Computed values

We ran DD-RSH-CAM on a Ti interstitial (Ti_i) in cubic gallium antimonide and found that its minimum Ti–Ga interatomic distance in charge state +2 is 2.78 Å and its minimum Ti–Ga interatomic distance in charge state +1 is 2.72 Å.